DFT results

| Compound | System | Theory | Remark | Result |
|---|---|---|---|---|
| h-BN | iron interstitial | r²SCAN+rVV10 with HSE06 band edges | a lower state may be missing | E<sub>ZPL</sub> (hole capture, initial charge 0) 2.99 eV; relaxation energy E<sub>rel</sub> (hole capture, initial charge 0) 0.38 eV; ⟨ħω⟩ (h⁺ capture, initial q = 0) 119 meV; HR factor S, lower limit (h⁺ capture, charge state 0) 3.2; classical barrier for nonradiative hole capture in charge state 0 4.46 eV; spectral width of the emission at room temperature (h⁺ capture, initial q = 0) 0.51 eV |
| Sb in place of one Ru atom in the top plane of the Ru(0001) surface | - | BEEF-vdW on rescaled rev-vdW-DF2 geometries | the same calculation in rev-vdW-DF2 missed its lab check on pure metals | substitutional impurity formation energy (μ_Sb set by gaseous SbH<sub>3</sub> minus 3/2 H<sub>2</sub>, μ_Ru by bulk solid Ru) -3.05 eV; solute segregation energy (zero at the corresponding site 4.2 Å deep, negative where this site is more stable) -2.54 eV |
| non-crystalline In<sub>2</sub>O<sub>3</sub> | O atom (neighbours In at 2.06 Å (which has 6 O), In at 2.07 Å (5 O), In at 2.23 Å (6 O)), pristine structure from quench run 4 | r2SCAN meta-GGA | not checked against measurements; a learned potential made the glass | initial-state ΔBE(O 1s) vs. the O mean in the defect-free film -0.26 eV |
| initially bare Pt(111), after adsorbing 1.2 H per nm² | removal of one surface atom as PtH(g), 0.80 nm² cell | RPBE//r²SCAN+rVV10 | not checked against measurements; an upper bound; r2SCAN+rVV10's magnetism here may be an artefact | ΔE<sub>rem</sub> (minimum over sites found, any ligands supplied by the surface) 5.00 eV |